DFT results

InBiS (C2/m), 2D slab, layer count 3 / r2SCAN+D3(BJ)+SOC / CBM depth below vacuum 3.91 eV
ScOI, bromine at the iodine position (2-fold site) in a sheet, 12.5% Br-doped / HSE12 (remark: doubtful) / CBM depth below vacuum 3.13 eV